The (110) surface of YScAg4 [P4/mmm] (10.1 Å film) was studied in r²SCAN, where its mean distance to the nearest neighbour equals 2.898 Å, its distance between the film's outermost nuclei equals 8.062 Å and its shortest distance between two atoms equals 2.844 Å.
A two-dimensional crystal of ScBr2I [C2/m] (1-layer slab) was studied in HSE06+D3, where its mean distance to the nearest neighbour equals 2.711 Å, its height between the outermost atoms equals 3.409 Å, its lattice constant a equals 6.781 Å and its lattice constant b equals 12.25 Å.
Within GGA-PBEsol, a slab cut parallel to the (11-20) plane of Cs3Rb3Bi2 (thickness ≈ 10 Å, K substituted for the outermost Cs) is found to have a mean distance to the nearest neighbour of 3.698 Å, a height between the outermost atoms of 7.230 Å and a distance from a replaced site to the nearest atom of the rest of the film of 3.633 Å.
Within HSE, the (100) facet of Ag2SiSe3 [Cmc21] (6.0 Å thin film) is found to have a mean distance to the nearest neighbour of 2.371 Å, a distance between the film's outermost nuclei of 3.957 Å and a shortest distance between two atoms of 2.239 Å.
Within r²SCAN, the (100) facet of LaRu2GeP [I4mm] (8.3 Å thin film) is found to have a mean distance to the nearest neighbour of 2.464 Å, a distance between the film's outermost nuclei of 6.689 Å and a shortest distance between two atoms of 2.254 Å.
The (010) facet of ScPdAg [Cmcm] (13.7 Å thin film) was studied in r²SCAN, where its mean distance to the nearest neighbour equals 2.780 Å, its distance between the film's outermost nuclei equals 11.65 Å and its shortest distance between two atoms equals 2.763 Å.
The (11-20) facet of VMo2CrN4 [P-6m2] (6.9 Å thin film) was studied in r²SCAN, where its mean distance to the nearest neighbour equals 1.991 Å, its distance between the film's outermost nuclei equals 5.484 Å and its shortest distance between two atoms equals 1.887 Å.
Within r²SCAN, the (110) surface of HfAuCuIn [F-43m] (9.2 Å film) is found to have a mean distance to the nearest neighbour of 2.771 Å, a distance between the film's outermost nuclei of 7.570 Å and a shortest distance between two atoms of 2.701 Å.
Within HSE, the (10-10) surface of Rb2LiCrBr6 [P-3m1] (6.3 Å film) is found to have a mean distance to the nearest neighbour of 2.721 Å, a distance between the film's outermost nuclei of 3.993 Å and a shortest distance between two atoms of 2.514 Å.
Within r²SCAN, the (001) facet of TaNb2Mo2Si10 [Fmmm] (11.4 Å thin film) is found to have a mean distance to the nearest neighbour of 2.592 Å, a distance between the film's outermost nuclei of 9.162 Å and a shortest distance between two atoms of 2.571 Å.
The (010) surface of InGa2P2Sb [Imm2] (4.1 Å film) was studied in r²SCAN, where its mean distance to the nearest neighbour equals 2.389 Å, its distance between the film's outermost nuclei equals 5.764 Å and its shortest distance between two atoms equals 2.273 Å.
Within r²SCAN, the (10-11) surface of Ca4Ag2Ga [R-3m] (13.1 Å film) is found to have a mean distance to the nearest neighbour of 3.065 Å, a distance between the film's outermost nuclei of 12.00 Å and a shortest distance between two atoms of 2.984 Å.
The (100) facet of Co5NiAl6 [P2/m] (6.0 Å thin film) was studied in r²SCAN, where its mean distance to the nearest neighbour equals 2.415 Å, its distance between the film's outermost nuclei equals 4.280 Å and its shortest distance between two atoms equals 2.373 Å.
Within HSE06+D3, a two-dimensional crystal of TiS2 [P63mc] (1-layer slab) is found to have a mean distance to the nearest neighbour of 2.409 Å, a height between the outermost atoms of 2.806 Å and a lattice constant a of 3.393 Å.
The (100) facet of InAl8 [I4/mmm] (13.2 Å thin film) was studied in GGA-PBEsol, where its mean distance to the nearest neighbour equals 2.746 Å, its distance between the film's outermost nuclei equals 11.59 Å and its shortest distance between two atoms equals 2.600 Å.
Within r²SCAN, the (11-20) facet of Ta2W3Mo4 [P-3m1] (8.9 Å thin film) is found to have a mean distance to the nearest neighbour of 2.667 Å, a distance between the film's outermost nuclei of 6.720 Å and a shortest distance between two atoms of 2.623 Å.
The (001) facet of ZnO [Pbca] (8.4 Å thin film) was studied in HSE, where its mean distance to the nearest neighbour equals 1.888 Å, its distance between the film's outermost nuclei equals 6.722 Å and its shortest distance between two atoms equals 1.858 Å.
The (001) facet of Tl2CO3 [C2/m] (12.8 Å thin film) was studied in r²SCAN, where its mean distance to the nearest neighbour equals 1.741 Å, its distance between the film's outermost nuclei equals 10.57 Å and its shortest distance between two atoms equals 1.261 Å.
A (010) film of SrTa2O6 (about 8 Å thick (on the ordered crystal's own axes), with V for the outermost Ta) was studied in GGA-PBEsol, where its mean distance to the nearest neighbour equals 1.861 Å, its height between the outermost atoms equals 5.940 Å and its distance from a replaced site to the nearest atom of the rest of the film equals 1.633 Å.
The (010) surface of CuMnBiSe3 [P21/m] (7.9 Å film) was studied in HSE (remark: not the ground state), where its mean distance to the nearest neighbour equals 2.522 Å, its distance between the film's outermost nuclei equals 7.376 Å and its shortest distance between two atoms equals 2.344 Å.
Within r²SCAN, the (100) surface of SrRuIrGa2 [I-4m2] (8.5 Å film) is found to have a mean distance to the nearest neighbour of 2.603 Å, a distance between the film's outermost nuclei of 6.944 Å and a shortest distance between two atoms of 2.432 Å.
Within r²SCAN, the (0001) facet of BaSn3 [P63/mmc] (5.4 Å thin film) is found to have a mean distance to the nearest neighbour of 3.192 Å, a distance between the film's outermost nuclei of 2.928 Å and a shortest distance between two atoms of 3.048 Å.
Within r²SCAN, the (010) surface of VMo2 [Cmcm] (13.0 Å film) is found to have a mean distance to the nearest neighbour of 2.628 Å, a distance between the film's outermost nuclei of 10.86 Å and a shortest distance between two atoms of 2.606 Å.
The (101) facet of Ti5Ru4Rh [P4/mmm] (12.0 Å thin film) was studied in r²SCAN, where its mean distance to the nearest neighbour equals 2.544 Å, its distance between the film's outermost nuclei equals 11.22 Å and its shortest distance between two atoms equals 2.381 Å.
The (100) surface of LaIr2Ge2 [P4/nmm] (4.3 Å film) was studied in r²SCAN, where its mean distance to the nearest neighbour equals 2.562 Å, its distance between the film's outermost nuclei equals 2.513 Å and its shortest distance between two atoms equals 2.436 Å.
The (100) surface of Ti3PdAl2 [Cmmm] (5.7 Å film) was studied in r²SCAN, where its mean distance to the nearest neighbour equals 2.681 Å, its distance between the film's outermost nuclei equals 3.914 Å and its shortest distance between two atoms equals 2.590 Å.
The (110) facet of Ti4NbRu5 [P4/mmm] (8.7 Å thin film) was studied in r²SCAN, where its mean distance to the nearest neighbour equals 2.585 Å, its distance between the film's outermost nuclei equals 6.878 Å and its shortest distance between two atoms equals 2.488 Å.
Within GGA-PBEsol, the (11-20) facet of Rh3Co4 [R3m] (3.9 Å thin film) is found to have a mean distance to the nearest neighbour of 2.365 Å, a distance between the film's outermost nuclei of 2.488 Å and a shortest distance between two atoms of 2.202 Å.
The (11-20) facet of Al4N3P [P3m1] (6.5 Å thin film) was studied in r²SCAN, where its mean distance to the nearest neighbour equals 1.879 Å, its distance between the film's outermost nuclei equals 6.389 Å and its shortest distance between two atoms equals 1.769 Å.
A slab cut parallel to the (0001) plane of Ba (thickness ≈ 14 Å, Sr substituted for the outermost Ba) was studied in GGA-PBEsol, where its mean distance to the nearest neighbour equals 4.195 Å, its height between the outermost atoms equals 10.29 Å and its distance from a replaced site to the nearest atom of the rest of the film equals 4.195 Å.
Within r²SCAN, the (100) facet of LaRh2P2 [P4/nmm] (10.4 Å thin film) is found to have a mean distance to the nearest neighbour of 2.465 Å, a distance between the film's outermost nuclei of 8.926 Å and a shortest distance between two atoms of 2.275 Å.
Within r²SCAN, the (010) facet of Y3RhPd2InSn2 [Amm2] (13.3 Å thin film) is found to have a mean distance to the nearest neighbour of 2.824 Å, a distance between the film's outermost nuclei of 11.56 Å and a shortest distance between two atoms of 2.706 Å.